{"compound": "HgS (mercury sulfide)", "space_group": "P6₃mc, hexagonal", "method": "Stillinger-Weber (force field)", "min. optical phonon freq. at Γ (imag. as negative) [cm^-1]": 20.36}
{"compound": "SrCu4Sb2", "space_group": "R-3m", "method": "LDA", "average volume per atom [Å3/atom]": 18.2}
{"compound": "C2Cl4S2", "space_group": "P21/c", "system": "at 1.5 GPa", "method": "rVV10", "min. optical phonon freq. at Γ (imag. as negative) [cm^-1]": 34.18}
{"compound": "InAl₂Sb₃ (indium aluminum antimonide)", "space_group": "I4̄m2, tetragonal", "method": "DD-r2SCANH", "theoretical band-gap energy [eV]": 1.51}
{"compound": "Nb3Ru4Cu", "space_group": "I4/mmm", "method": "SevenNet-l3i5 (machine-learned potential)", "incompressibility [GPa]": 232}
{"compound": "MnTe₅ (manganese telluride)", "space_group": "P2/m, monoclinic", "method": "r²SCAN", "heat of formation [eV per atom]": -0.15}
{"compound": "Na-Sr-Cd-Bi compound NaSrCdBi", "space_group": "F4̄3m, cubic", "method": "SevenNet-0 (machine-learned potential)", "heat of formation [eV per atom]": -0.49}
{"compound": "Hg3Zn2Te5", "space_group": "I-4m2", "method": "PET-OMAD-S+D3(BJ) (machine-learned potential)", "incompressibility [GPa]": 50}
{"compound": "Sn₂Ge₃C", "space_group": "Cm, monoclinic", "method": "r2SCAN+SOC", "average volume per atom [Å3/atom]": 22.0}
{"compound": "KAgSe (potassium silver selenide)", "space_group": "P4/nmm, tetragonal", "system": "applied [001]–[110] shear of +1.8%", "method": "DD-r2SCANH", "theoretical Eg (direct) [eV]": 1.900}
{"compound": "KLaF4", "space_group": "P4/mmm", "method": "MS2", "remark": "doubtful: it includes the strain energy of another functional's geometry", "heat of formation [eV per atom]": -3.65}
{"compound": "RbInO₂ (rubidium indium oxide)", "space_group": "R3m, rhombohedral", "method": "PBEsol", "min. optical phonon freq. at Γ (imag. as negative) [cm^-1]": 75.34, "mean clamped-ion dielectric constant": 4.110, "orientation-averaged phonon thermal conductivity at 300 K [W m⁻¹ K⁻¹]": 7.860, "in-plane (⊥ c) lattice thermal conductivity at 300 K [W m⁻¹ K⁻¹]": 9.419, "c-axis lattice thermal conductivity at 300 K [W m⁻¹ K⁻¹]": 4.743, "isotopically pure lattice thermal conductivity κ_pure at 300 K, averaged over x, y and z [W m⁻¹ K⁻¹]": 7.919}
{"compound": "ZrTiSi (zirconium titanium silicide)", "space_group": "I4/mmm, tetragonal", "system": "under biaxial strain of +2.4% in the (001) plane, other dimensions fixed", "method": "HSE06", "remark": "without LO-TO splitting", "maximum zone-center phonon frequency (no LO-TO splitting) [cm^-1]": 325}
{"compound": "Y₂TeH₄", "space_group": "R3̄m, rhombohedral", "method": "HSEsol", "average volume per atom [Å3/atom]": 13.3}
{"compound": "Fe₄HfSi₃ (iron hafnium silicide)", "space_group": "P4/mmm, tetragonal", "method": "MS-PBEl", "average volume per atom [Å3/atom]": 11.4}
{"compound": "CoNiCuAl3", "space_group": "P3m1", "system": "+1.6% biaxial strain in the (11-20) plane", "method": "EAM (force field)", "average volume per atom [Å3/atom]": 13.7}
{"compound": "Cs₂SnBr₃ClI₂", "space_group": "Fmm2, orthorhombic", "method": "PBEsol", "maximum zone-centre vibrational frequency of the computational cell [cm^-1]": 260.4, "mixing energy relative to Cs₂SnBr₄I₂ and Cs₂SnCl₄I₂ in the I4/mmm structure [meV atom⁻¹]": 1.475}
{"compound": "Si₃Te₄", "space_group": "R3̄m, rhombohedral", "method": "vdW-DF-C09", "remark": "doubtful: it includes the strain energy of another functional's geometry", "heat of formation [eV per atom]": 0.03}
{"compound": "ordered In₀.₅Ga₀.₅AlO₃", "space_group": "R3̄, rhombohedral", "method": "PBEsol", "remark": "without LO-TO splitting", "maximum zone-center phonon frequency (no LO-TO splitting) [cm^-1]": 686}
{"compound": "Hf-Pd-Ga compound Hf₂PdGa", "space_group": "Fm3̄m, cubic", "method": "HSE06", "remark": "doubtful", "⟨vF⟩ [10⁵ m/s]": 2.836}
{"compound": "InSb3STe3Se2", "space_group": "Cm", "method": "PET-OMAD-S+D3(BJ) (machine-learned potential)", "Hill shear modulus [GPa]": 20.59, "polycrystalline Young's modulus (Hill) [GPa]": 54.04, "maximum zone-centre vibrational frequency of the computational cell [cm^-1]": 197.2, "mixing energy relative to InSb₃STe₅ and InSb₃SSe₅ in the Cm structure [meV atom⁻¹]": -9.704, "Poisson's ratio from the Hill-averaged bulk and shear moduli": 0.312}
{"compound": "WVGeSi₃", "space_group": "Cm, monoclinic", "method": "HSE06", "average volume per atom [Å3/atom]": 13.3}
{"compound": "InAl3P3As", "space_group": "Pmm2", "method": "r2SCAN+D3(BJ)", "static relative permittivity": 10.3}
{"compound": "Ti₂InAlC (titanium indium aluminum carbide)", "space_group": "P4/mmm, tetragonal", "system": "in the Sc₂InAlC lattice", "method": "PBEsol", "product of resistivity and electron mean free path along the c direction [10⁻¹⁶ Ω m²]": 11.13}
{"compound": "CsCaTlF₄ (cesium calcium thallium fluoride)", "space_group": "I4mm, tetragonal", "method": "PBEsol", "reciprocal of the direction-averaged inverse hole effective mass [m0]": 1.698}
{"compound": "ordered Ba₂Si₀.₅Ge₀.₅S₂Se₂", "space_group": "Pm, monoclinic", "system": "uniaxial [010] strain of +1.5%, laterally clamped", "method": "r2SCAN+D3(BJ)-ATM", "strain energy Es [meV atom⁻¹]": 1.292, "uniaxial stress (+ tensile, − compressive) [GPa]": 0.930}
{"compound": "Ba₃Mg₄O₇ (barium magnesium oxide)", "space_group": "Immm, orthorhombic", "method": "HSE06", "remark": "doubtful: it includes the strain energy of another functional's geometry", "heat of formation [eV per atom]": -2.20}
{"compound": "BaGa₂Sb (barium gallium antimonide)", "space_group": "P4mm, tetragonal", "method": "r²SCAN", "heat of formation [eV per atom]": -0.51}
{"compound": "ZrSe2", "space_group": "P21/m", "method": "r²SCAN", "Se-site bond distance averaged over the first neighbor shell [angstrom]": 2.776}
{"compound": "BaIn₂O₂ (barium indium oxide)", "space_group": "I4₁/amd, tetragonal", "method": "mTASK", "theoretical band-gap energy [eV]": 0.00}
{"compound": "Nb-Cu-Au-Zn compound Nb₃CuAu₂Zn₆", "space_group": "Cmmm, orthorhombic", "system": "uniaxial strain ε = -1.2% along [010]", "method": "CHGNet 0.3.0 (machine-learned potential)", "strain energy Es [meV atom⁻¹]": 0.219, "uniaxial stress (+ tensile, − compressive) [GPa]": -0.363}
{"compound": "CePdSb (cerium palladium antimonide)", "space_group": "P6₃/mmc, hexagonal", "lab value": "CePdSb (hexagonal): saturation moment per atom = 0.4 μB (4.2 K, magnetization isotherm)", "method": "r²SCAN", "net magnetic moment μ [Bohr magnetons per atom]": 0.34}